Computed values

tetragonal Mn4SeS3 (space group No. 123) by r²SCAN+rVV10 → CBM effective mass 1.55 m0
orthorhombic LiMgAs (space group No. 62) by r²SCAN → CBM effective mass 0.30 m0
BaSbO2Cl (space group Cmcm) by r²SCAN → CBM effective mass 0.91 m0
thortveitite-type Mg2As2O7 (space group C2/m) by r²SCAN → CBM effective mass 0.43 m0
orthorhombic GeAsP (space group No. 36) by r²SCAN+rVV10 → CBM effective mass 0.87 m0
orthorhombic SnBr2 (space group No. 62) by r²SCAN+rVV10 → CBM effective mass 0.68 m0
monoclinic In2Te3Se2 (space group No. 12) by r²SCAN+rVV10 → CBM effective mass 0.24 m0
CuScSeS (space group C2/m) by r²SCAN → CBM effective mass 1.11 m0
β-LiGaO2 by r²SCAN → CBM effective mass 0.42 m0
orthorhombic ZnSiN2 by r²SCAN → CBM effective mass 0.35 m0
tetragonal Cs2SbI5 (space group No. 123) by r²SCAN → CBM effective mass 0.12 m0
rock salt AgI by r²SCAN+rVV10 → CBM effective mass 0.28 m0 [experiment: AgI (phase not stated): electron mass 0.53 m_e (weighted average over directions)]
cubic Cu6SnWS8 (space group No. 216) by r²SCAN → CBM effective mass 0.25 m0
monoclinic Sr2BiTaO6 (space group No. 14) by r²SCAN → CBM effective mass 0.58 m0
CaGeO3 (space group R-3c) by r²SCAN → CBM effective mass 0.46 m0
tetragonal Hg2GeSe4 (space group No. 82) by r²SCAN → CBM effective mass 0.11 m0
cubic Cs2AgPBr6 (space group No. 225) by r²SCAN+rVV10 → CBM effective mass 0.26 m0
alpha-TeO2 (space group P41212) by r²SCAN → CBM effective mass 1.07 m0
tetragonal ZnB2Se4 (space group No. 82) by r²SCAN+rVV10 → CBM effective mass 0.30 m0
NaZnP (space group Pnma) by r²SCAN → CBM effective mass 0.45 m0
tetragonal La2ZnO4 (space group No. 139) by r²SCAN → CBM effective mass 0.59 m0
Cu2CdO2 (space group C222) by r²SCAN → CBM effective mass 0.79 m0
chalcopyrite CuBSe2 (space group No. 122) by r²SCAN+rVV10 → CBM effective mass 0.44 m0
Hg2GeSe2S2 (space group C2) by r²SCAN → CBM effective mass 0.15 m0
tetragonal TlSeH (space group No. 87) by r²SCAN → CBM effective mass 0.29 m0
cubic Zn6SnO8 (space group No. 225) by HSE06 with spin-orbit coupling where it matters → CBM effective mass 0.25 m0
orthorhombic TaNbSe2Br2 (space group No. 31) by r²SCAN → CBM effective mass 0.68 m0
hexagonal Mg3BN3 by r²SCAN → CBM effective mass 0.36 m0
tetragonal BiHgI5 (space group No. 85) by r²SCAN+rVV10 → CBM effective mass 0.28 m0
monoclinic MgGa2Ge2O8 (space group No. 14) by r²SCAN → CBM effective mass 0.36 m0
monoclinic Na2Sn2S3 (space group No. 12) by r²SCAN → CBM effective mass 1.14 m0
triclinic Li2NbS3 (space group No. 2) by r²SCAN → CBM effective mass 1.11 m0